Simulation summary

| compound | symmetry | system | theory | remark | result |
|---|---|---|---|---|---|
| FeNi$_{3}$ | P6$_{3}$/mmc | (0001) face, outermost layer FeNi$_{3}$, subsurface FeNi$_{3}$ | r2SCAN meta-GGA | - | direction-averaged surface stress (tensile positive) 2.4 N/m |
| YBiO$_{3}$ | Pnma | point defect Bi$_{\mathrm{i}}$ | r2SCAN with HSE06 band edges | further charges may be stable | zero-phonon line energy E$_{ZPL}$ for capture of an electron by the defect with charge +3 2.01 eV; Franck–Condon shift for electron capture at charge +3 1.45 eV; avg. phonon energy (e⁻ capture at q = +3) 27 meV; classical CC-diagram barrier to nonradiative electron trapping by a defect of charge +3 0.05 eV |
| β-gallium(III) oxide | - | Al$_{\mathrm{Ga}}$-C$_{\mathrm{O}}$ | r2SCAN meta-GGA | Al_Ga–C_O(+2) has rearranged away from the named sites; the host may rearrange around Al_Ga–C_O(+2) | (2+/0) charge transition level above the VBM 1.55 eV |
| BaGa$_{2}$As$_{2}$ | P2$_{1}$/c | (100) face, outermost layer Ba, subsurface As | r2SCAN+rVV10 | - | direction-averaged surface stress (tensile positive) 0.3 N/m |
| La$_{2}$YRhO$_{6}$ | P2$_{1}$/c | point defect F$_{\mathrm{O}}$, 4e site (0.15, 0.04, 0.26) | r2SCAN with HSE06 band edges | - | unpaired-spin count for q = +1 0.00; unpaired-spin count for q = 0 1; unpaired-spin count for q = -1 0.00 |
| pyrite-type PtP2 | Pa-3 | (111) surface, ending in 3 P over P | r2SCAN meta-GGA | - | outward shift δz of outer P atoms with respect to mid-slab -0.38 angstrom |
| RhCu$_{2}$ | P$\bar{3}$m1 | (10$\bar{1}$0) face, outermost layer Cu, subsurface Rh | r2SCAN meta-GGA | - | direction-averaged surface stress (tensile positive) 1.0 N/m |
| Ga2Al2As2O9 | Pbam | O vacancy, site 2c at 0 0.5 0, in the growth that favours it most | r2SCAN with HSE06 band edges | - | formation energy ΔE$_{f}$ with the Fermi level at the center of the bandgap 1.75 eV |
| MgZn$_{3}$O$_{4}$ | Cm | point defect Li$_{\mathrm{Zn}}$, Wyckoff position 2a (0.25, 0, 0.91) | r2SCAN with HSE06 band edges | further charges may be stable | (0/-) charge transition level above the VBM 0.69 eV; (0/-) charge transition level below the CBM 2.38 eV |
| InAl3As4 | P-43m | In on Al's site, in the growth that favours it most | r2SCAN with HSE06 band edges | - | formation energy ΔE$_{f}$ with the Fermi level at the center of the bandgap 0.03 eV |
| KCuZrSe3 | Cmcm | Ba on K's site, in the growth that favours it most | r2SCAN with HSE06 band edges | - | formation energy E$_{f}$ of the defect with charge +1 for a Fermi level at the top of the valence band -0.48 eV; formation energy E$_{f}$ of the defect with charge 0 for a Fermi level at the top of the valence band 0.53 eV |
| Y5Cu3 | P4/mmm | (101) surface, ending in half a plane of Cu over Cu and Y | r2SCAN meta-GGA | - | direction-averaged surface stress (tensile positive) 0.9 N/m |
| Ba$_{6}$Y$_{2}$W$_{3}$O$_{18}$ | R$\bar{3}$m | (10$\bar{1}$4) face, outermost layer Ba, subsurface O, from the bulk band edges | r2SCAN meta-GGA | - | IP 4.72 eV |
| AgSnO(PO4) | C2/c | (130) surface, ending in 2 O over 2 O and O | r2SCAN meta-GGA | - | surface energy σ 1.05 J m-2 |
| V$_{8}$C$_{7}$ | P4$_{3}$32 | dilute point defect O$_{\mathrm{C}}$ | r2SCAN meta-GGA | with a chemical potential of 0.0 eV for the replaced atom | E$_{sol}$ relative to the pure solute element -2.42 eV |
| Si$_{2}$(CN$_{2}$)N$_{2}$ | Aea2 | point defect Ru$_{\mathrm{C}}$ | HSE06 hybrid DFT | - | (+/0) charge transition level above the VBM 2.23 eV; (+/0) charge transition level below the CBM 3.57 eV; (0/-) charge transition level above the VBM 2.54 eV; (0/-) charge transition level below the CBM 3.25 eV; (-/2-) charge transition level above the VBM 4.31 eV; (-/2-) charge transition level below the CBM 1.48 eV |